Computed values

When La2RuIn8 [P4/mmm] is calculated with r2SCAN, the enthalpy of formation is -0.49 eV/atom.
When Cl1 Ge1 O4 Pa1 [#12] is calculated with r2SCAN, the enthalpy of formation is -2.68 eV/atom.
When Mg9 Sr1 Zn2 [#141] is calculated with r2SCAN, the enthalpy of formation is -0.10 eV/atom.
When Ce1 Cl8 Fe2 [#12] is calculated with r2SCAN+U+rVV10, the enthalpy of formation is -1.55 eV/atom.
When Mn3 O8 Sn1 [#186] is calculated with r2SCAN+U, the enthalpy of formation is -1.81 eV/atom.
We ran r2SCAN on Co1 Ta1 V1 [#38] and found that its enthalpy of formation is -0.17 eV/atom.
We ran r2SCAN on Ba3 O6 W1 [#14] and found that its enthalpy of formation is -2.91 eV/atom.
When Ag2 La3 Zn7 [#166] is calculated with r2SCAN, the enthalpy of formation is -0.30 eV/atom.
When Cr1 Mg4 Rh5 [#123] is calculated with r2SCAN, the enthalpy of formation is -0.41 eV/atom.
We ran r2SCAN on Al1 Ni5 Se8 [#216] and found that its enthalpy of formation is -0.44 eV/atom.
When Sc2AsS [P63/mmc] is calculated with r2SCAN, the enthalpy of formation is -1.84 eV/atom.
When B4 Fe2 Mo1 [#71] is calculated with r2SCAN, the enthalpy of formation is -0.32 eV/atom.
When Cs2 Cu1 I6 Y1 [#12] is calculated with r2SCAN+rVV10, the enthalpy of formation is -1.38 eV/atom.
When Lu2Fe12P7 [P-6] is calculated with r2SCAN, the enthalpy of formation is -0.56 eV/atom.
When Ca2 Cu1 Rh4 Sb3 [#115] is calculated with r2SCAN, the enthalpy of formation is -0.67 eV/atom.
When Cu3V2F12·12H2O [P-1] is calculated with r2SCAN+U, the enthalpy of formation is -1.57 eV/atom.